We ran r2SCAN on LiAuSb (space group F-43m) and found that its volumetric mass density is 8.54 g/cm^3, its energy above the lowest-energy combination of other phases is -90 meV per atom, its cohesive energy per atom is 3.02 eV per atom and its electronic density of states at the Fermi level N(E_F) is 0.37 per eV per atom.
When Mo9P (space group Cmcm) is calculated with PBE, the volumetric mass density is 9.61 g/cm^3, the energy above the lowest-energy combination of other phases is 84 meV per atom, the cohesive energy per atom is 6.09 eV per atom and the electronic density of states at the Fermi level N(E_F) is 0.68 per eV per atom.
When CrMnOsAl (space group F-43m) is calculated with r2SCAN, the shear elastic modulus is 97 GPa and the Young's modulus (Y) is 245 GPa.
We ran r²SCAN+U on K3NiCl5 (space group P63/mcm) and found that its E_f is -1.76 eV per atom.
When EuGa2 (space group P6/mmm) is calculated with r2SCAN, the E_f is -0.64 eV per atom.
We ran PBE on Hf2CoCu (space group Fm-3m) and found that its volumetric mass density is 12.15 g/cm^3, its energy above the lowest-energy combination of other phases is 39 meV per atom, its cohesive energy per atom is 5.58 eV per atom and its electronic density of states at the Fermi level N(E_F) is 0.75 per eV per atom.
When RbKMgF4 (space group R3m) is calculated with PBE0, the net magnetization is 0.00 μ_B/atom.
We ran r²SCAN+U on Na3Fe6O10 (space group P1) and found that its atomic volume is 10.8 Å³/atom.
We ran r²SCAN+U on Cs4KLiFe2F12 (space group R-3m) (remark: the magnetic order is undecided) and found that its largest atomic magnetic moment is 4.06 μB, its net magnetization is 0.00 T and its energy change from FM to the most stable non-FM ordering is 0.0 meV per magnetic atom.
When LiCrTcO4 (space group P21) is calculated with r²SCAN+U, the largest atomic magnetic moment is 2.38 μB and the net magnetization is 0.00 T.
We ran HSE06 on zinc aluminum selenide (ZnAl2Se4) (space group I-42m) and found that its computed electronic band gap is 3.07 eV. When ZnAl2Se4 (phase not stated) is measured, the band gap is 3.68 eV (single crystal, 10 K, direct, A exciton series limit, E||c, excitonic reflection spectra).
We ran r2SCAN on LiNdPb6 (space group P4/mmm) and found that its volumetric mass density is 10.10 g/cm^3, its energy above the lowest-energy combination of other phases is 3 meV per atom and its electronic density of states at the Fermi level N(E_F) is 0.33 per eV per atom.